Simulation summary

According to r²SCAN, W<sub>3</sub>B<sub>2</sub> (No. 65) has a volume per atom of 11.5 Å³ per atom.
At the HSE06 level, Pd<sub>2</sub>La<sub>2</sub>O<sub>5</sub> (No. 84) shows a theoretical band-gap energy of 2.90 eV.
According to r²SCAN, kotoite-type Cd<sub>3</sub>B<sub>2</sub>O<sub>6</sub> (NSP calculation) has a ΔE<sub>f</sub> of -1.92 eV per atom.
According to r²SCAN+rVV10, the (010) surface of Mg2CdZnS4 (Pmn21) has an E<sub>vac</sub> − E<sub>VBM</sub> of 6.72 eV.
At the r²SCAN level, a (02-21)-oriented surface of 9R-RuBaO<sub>3</sub> (No. 166) shows an E<sub>surf</sub> of 1.01 J/m^2.
According to r²SCAN, a S interstitial in Al<sub>7</sub>C<sub>3</sub>N<sub>3</sub> (No. 186) (remark: with one N atom pushed out of its site, with the framework broken) has a S binding energy (one added atom) of -2.82 eV.
According to r²SCAN, YBO<sub>3</sub> (No. 63) has an ε<sub>STH</sub> − ε<sub>VBM</sub> of 2.09 eV, a self-trapping energy for holes of 0.64 eV and an energy level above the VBM of a hole self-trapped on O of 2.09 eV.
At the r²SCAN level, a (001)-oriented surface of Ru<sub>3</sub>Ta<sub>2</sub>Ce (No. 123) (remark: on (001), O next to Ce, H to Ce and Ru) shows a r²SCAN barrier height ΔE‡ for dissociating adsorbed H<sub>2</sub>O of 0.10 eV, a r2SCAN final-state (FS) energy of H<sub>2</sub>O split into neighbouring adsorbates of -2.09 eV and a H<sub>2</sub>O dissociation TS energy (r2SCAN) of -0.676 eV.
At the r²SCAN level, a (102)-oriented surface of Cu<sub>7</sub>CaP<sub>8</sub>N<sub>16</sub> (No. 82) shows an E<sub>surf</sub> of 0.58 J/m^2.
At the HSE06 without dispersion (on r²SCAN+U+rVV10's structures) level, CrMnTeO<sub>6</sub> (No. 18) (scheme: MBD-FI, parts: layers) shows a HSE06 interlayer binding energy without van der Waals correction of -1.0 meV/Å².
According to r²SCAN+rVV10, a (210)-oriented surface of Zr<sub>3</sub>Si (No. 86) has an E<sub>surf</sub> of 2.17 J/m^2.
At the r²SCAN level, Pd<sub>2</sub>La<sub>5</sub>Sb (No. 140) shows a shear modulus G of 12 GPa and a modulus of elasticity in tension of 33 GPa.
At the HSE06 level, linnaeite (Co<sub>3</sub>S<sub>4</sub>) shows a theoretical smallest direct gap of 2.09 eV.
At the HSE06 level, In<sub>11</sub>Cu<sub>9</sub>Se<sub>20</sub> (No. 82) shows a theoretical band-gap energy of 0.35 eV.
According to r²SCAN+U, a neutral O-site vacancy in NiLaB<sub>3</sub>O<sub>7</sub> (No. 67) (O-rich growth conditions) has a defect formation enthalpy ΔH<sub>f</sub> of 6.48 eV.
At the G0W0@r²SCAN level, Y3InO6 (R-3) shows a theoretical direct–fundamental quasiparticle gap difference (G₀W₀, electron–hole interaction neglected) of 0.16 eV.
At the r²SCAN+rVV10 level, fluorite CdF2 (Fm-3m) shows a theoretical density of 6.47 g/cm3 and a cohesive energy E<sub>c</sub> of 3.56 eV per atom. In the lab, CdF2 (Fm-3m) shows a density of 6.39 g/cm³ and a cohesive energy of 229.8 kcal/mol, or 3.322 eV per atom.
According to r²SCAN, Ag<sub>3</sub>AsSe<sub>4</sub> (No. 31) has an ε<sub>∞</sub> (r2SCAN) of 10.60.
At the r²SCAN level, a (01-12)-oriented surface of AlCuNi (No. 164) (NSP calculation) shows an E<sub>surf</sub> of 1.80 J/m^2.
According to r²SCAN, a neutral O-site vacancy in Co<sub>9</sub>Cu<sub>3</sub>O<sub>16</sub> (No. 21) has a ΔM<sub>tot</sub> per vacancy of 0.01 μ_B.
At the r²SCAN+U level, KCrF6 (R-3) shows a volume per atom of 13.8 Å³ per atom.
According to r²SCAN, CdMgSe<sub>2</sub> (No. 115) (temperature: 300, carriers: electrons, doping: 19) has an AMSET electron mobility along the second-best axis at room temperature of 210 cm²/Vs, a fraction of electron scattering due to polar phonons in the pure crystal at room temperature of 94 %, a polar optical phonon scattering rate of electrons in the pure crystal at room temperature of 45.5 per ps, an AMSET-calculated mobility at room temperature for an electron concentration of 10¹⁹ cm⁻³ of 230 cm²/Vs, an AMSET n-type conductivity at room temperature for n = 10¹⁹ cm⁻³ of 368 S/cm and an AMSET power factor at room temperature and optimal electron doping along the most favourable axis of 5.0 μW/(cm K²).
At the r²SCAN level, BiLa<sub>3</sub>O<sub>6</sub> (No. 63) shows a self-trapping energy for holes of 0.40 eV and an ε<sub>STH</sub> − ε<sub>VBM</sub> of 1.58 eV.
At the HSE06 level, AlHg<sub>2</sub>CuS<sub>4</sub> (No. 82) shows a theoretical smallest direct gap of 1.38 eV and a theoretical fundamental gap including spin–orbit effects of 1.36 eV.
At the r²SCAN+rVV10 level, a neutral Te-site vacancy in BeCu<sub>2</sub>SiTe<sub>4</sub> (No. 121) shows a ΔM<sub>tot</sub> per vacancy of 0.00 μ_B.
At the HSE06 level, Mg4ZnO5 (C2/m) shows a theoretical smallest direct gap of 5.78 eV, a theoretical density of 4.30 g/cm3 and a formation energy with respect to competing phases of 24 meV/atom.
According to r²SCAN, Ti<sub>6</sub>C<sub>2</sub>N (No. 136) has a bulk modulus B of 202 GPa.
At the r²SCAN level, IrMg<sub>2</sub>CuO<sub>6</sub> (No. 14) shows a theoretical density of 6.44 g/cm3, a formation energy with respect to competing phases of 47 meV/atom, a cohesive energy E<sub>c</sub> of 4.76 eV per atom and an electronic density of states at the Fermi level N(E<sub>F</sub>) of 0.05 per eV per atom.
At the r²SCAN level, CuZnPdO4 (Imma) shows a theoretical density of 6.50 g/cm3, a formation energy with respect to competing phases of 78 meV/atom and a cohesive energy E<sub>c</sub> of 3.81 eV per atom.
According to HSE06+D3, Au<sub>2</sub>GeSe<sub>2</sub>S (No. 36) has a theoretical smallest direct gap of 0.62 eV, a theoretical fundamental gap including spin–orbit effects of 0.31 eV, a theoretical density of 7.97 g/cm3 and a formation energy with respect to competing phases of 153 meV/atom.
At the r²SCAN+rVV10 level, MgBaF<sub>4</sub> (No. 63) shows a bulk modulus B of 64 GPa. Experiment gives MgBaF4 (orthorhombic, Cmc21) a bulk modulus of 60.65 GPa (293 K, adiabatic, Hill average of single-crystal constants, ultrasonic pulse).
According to r²SCAN+rVV10, Cd<sub>4</sub>Te<sub>2</sub>SeS (No. 82) has an E<sub>b</sub> (hydrogenic donor) of 13.8 meV, an effective Bohr radius of a hydrogenic donor of 50.7 Å and an ε<sub>static</sub> (point-charge screening) of 10.2.